First-principles data

formula  space group  system  theory  remark  result
rhombohedral RbBiF6  R-3  holes  r2SCAN with spin–orbit coupling  The holes are so heavy that they may hop rather than move in bands, which the calculation assumes  Seebeck coefficient at 900 K (doping 1e+18 per cm³) 953 μV/K; Seebeck coefficient at 900 K (doping 1e+19 per cm³) 755 μV/K; Seebeck coefficient at 900 K (doping 1e+20 per cm³) 557 μV/K; Seebeck coefficient at 900 K (doping 1e+21 per cm³) 358 μV/K
PrMnGeO5  P-1  -  r2SCAN+U and HSE06  -  electronic permittivity 4.09; ionic permittivity 8.55; refractive index 2.02; birefringence 0.186; reflectance below the gap 0.114; electronic polarisability 12.2 Å³ per formula unit
Mg2HgCdS4  I-42m  at 300 K  DFT (r2SCAN)  -  cubic forces at classical thermal displacements percent of harmonic 24; four phonon percent of heat carrying phonons scattering 23; tunnelling percent of conductivity 3
MgAl2Se4  I-42m  -  r2SCAN+rVV10  -  vibrational free energy (50 K) 38 meV/atom; vibrational free energy (100 K) 34 meV/atom; vibrational free energy (200 K) 17 meV/atom; vibrational free energy (298 K) -10 meV/atom; vibrational free energy (600 K) -136 meV/atom; vibrational free energy (1000 K) -360 meV/atom